First-principles data

## layered LiMoO2 (R-3m), (11-20) surface, 6.9 Å film
PBEsol results
surface formation energy: 1.88 J m⁻²

## rhombohedral C<sub>3</sub>Si<sub>5</sub> (No. 160), (11-20) face, slab thickness = 7.9 Å
MEAM (force field) results
surface formation energy: 1.74 J m⁻²

## AlN (Fm-3m), (001) surface, 10.1 Å film
PBEsol results
surface formation energy: 1.55 J m⁻²

## D022 titanium trialuminide (No. 139), (100) face, slab thickness = 7.6 Å
LDA results
remark: doubtful: it includes the strain energy of another functional's geometry
surface formation energy: 2.15 J m⁻²

## trigonal MgCdSe<sub>2</sub> (No. 156), (11-20) face, slab thickness = 4.3 Å
PBE+D3 results
remark: doubtful: it includes the strain energy of another functional's geometry
surface formation energy: 0.44 J m⁻²

## hexagonal TaNbN<sub>2</sub> (No. 187), (11-20) face, slab thickness = 7.4 Å
LDA results
remark: doubtful: it includes the strain energy of another functional's geometry
surface formation energy: 3.30 J m⁻²

## monoclinic TiGeSi (No. 15), (001) face, slab thickness = 6.5 Å
PBE results
surface formation energy: 1.68 J m⁻²

## E-phase TiNiSi, (100) face, slab thickness = 12.3 Å
LDA results
remark: doubtful: it includes the strain energy of another functional's geometry
surface formation energy: 3.19 J m⁻²

## orthorhombic SnGeO<sub>4</sub> (No. 65), (100) face, slab thickness = 6.5 Å
MACE-MPA-0 (machine-learned potential) results
surface formation energy: 0.81 J m⁻²

## tetragonal HfSiO<sub>4</sub> (hafnium silicate) (No. 113), (100) face, slab thickness = 6.7 Å
PBE results
remark: doubtful: it includes the strain energy of another functional's geometry
surface formation energy: 0.56 J m⁻²

## Hg3Li (P63/mmc), (0001) surface, 9.6 Å film
r2SCAN results
remark: doubtful: it includes the strain energy of another functional's geometry
surface formation energy: 0.52 J m⁻²

## Lu2Si2O7 (C2/m), (110) surface, 5.3 Å film
PBEsol results
surface formation energy: 1.18 J m⁻²